Computed values

| Compound | Space group | Case | Method | Remark | Enthalpy of formation [eV per atom] | lab value |
|---|---|---|---|---|---|---|
| NpFe2Ge2 | I4/mmm | - | DFT-LDA | - | -0.13 | - |
| Sn2S3Te | Pmc21 | sheet, 1 layer | TM | doubtful: it includes the strain energy of another functional's geometry | -0.40 | - |
| Sc2Pd4Zn3 | C2/m | - | GGA-PBEsol | - | -0.72 | - |
| trigonal Cl$_6$CsTaTl | P3m1 | - | PET-OMat-S (machine-learned potential) | - | -1.61 | - |
| orthorhombic Hf$_3$Se | Cmcm | - | GGA-PBEsol | - | -0.63 | - |
| triclinic B$_2$Ba$_2$CaS$_4$Se$_2$ | P$\bar{1}$ | - | PET-OMAD-S (machine-learned potential) | - | -1.32 | - |
| cubic Pd$_4$PtZr | F$\bar{4}$3m | - | GGA-PBEsol | - | -0.43 | - |
| monoclinic zirconium diselenide | C2/m | - | r²SCAN | - | -1.41 | - |
| monoclinic As$_3$Sc$_8$Se$_4$ | C2/m | - | HSE | - | -1.59 | - |
| La3AlGa3 | Imm2 | - | PET-MAD-S 1.6 (machine-learned potential) | - | -0.68 | - |
| orthorhombic Hf$_3$Ni$_2$Ta | Fmm2 | - | GGA-PBEsol | - | -0.31 | - |
| orthorhombic Al$_2$AuGaLa | Imm2 | - | GGA-PBEsol | - | -0.66 | - |
| hexagonal IrPZr | P$\bar{6}$2m | - | r2SCAN+SOC | doubtful: it includes the strain energy of another functional's geometry | -1.18 | - |
| cubic platinum(IV) sulfide | Fd$\bar{3}$m | - | GGA-PBEsol | - | -0.43 | PtS2 (P-3m1): formation enthalpy -26 kcal/mol (298 K) |
| ZrTaTiWC4 | Cm | - | GGA-PBEsol | - | -0.65 | - |
| orthorhombic Ga$_2$InN$_3$ | Pmn2$_1$ | - | PET-MAD-S 1.6+D3(BJ) (machine-learned potential) | - | -0.49 | - |
| CaGeO3 wollastonite | P-1 | - | MACE-MPA-0 (machine-learned potential) | - | -2.49 | formation enthalpy -1285.3 kJ/mol (triclinic, 298 K) |
| tetragonal RuSc$_2$Sn | P4/mmm | - | HSE | doubtful: it includes the strain energy of another functional's geometry | -0.74 | - |
| monoclinic BrCClN$_2$Sr$_2$ | Cm | - | DFT-LDA | doubtful: it includes the strain energy of another functional's geometry | -1.72 | - |
| monoclinic Rb$_2$Se$_5$Si$_2$ | C2/c | - | HSE | doubtful: it includes the strain energy of another functional's geometry | -0.94 | - |
| rhombohedral MnNSc$_3$ | R$\bar{3}$c | - | HSE | doubtful: it includes the strain energy of another functional's geometry | -0.81 | - |
| rhombohedral AlCu$_2$Ni | R3m | - | r²SCAN | - | -0.09 | - |
| tetragonal Ag$_2$Se$_4$W | I$\bar{4}$2m | - | DFT-LDA | doubtful: it includes the strain energy of another functional's geometry | -0.08 | - |
| rhombohedral Co$_3$Rh$_2$Ru$_2$ | R3m | - | GGA-PBEsol | - | 0.11 | - |
| Ti4CuSi4 | C2/m | - | MACE-MPA-0 (machine-learned potential) | - | -0.66 | - |
| YAl | Cmcm | - | DFT-LDA | doubtful: it includes the strain energy of another functional's geometry | -0.42 | - |
| cubic Co$_2$MnTa | Fm$\bar{3}$m | - | vdW-DF-C09 | doubtful: it includes the strain energy of another functional's geometry | -0.12 | - |
| monoclinic BiCd$_4$Na$_4$P$_2$Sb | Pm | - | r²SCAN | - | -0.36 | - |
| orthorhombic Ga$_4$SSb$_2$Sn | Fmm2 | - | GGA-PBEsol | - | -0.13 | - |
| SnPtGe | F-43m | - | r²SCAN | - | -0.33 | - |
| monoclinic NiPdY$_4$ | C2/c | - | AM05 | doubtful: it includes the strain energy of another functional's geometry | -0.34 | - |
| perovskite sodium iron trifluoride | - | - | r²SCAN | - | -2.61 | - |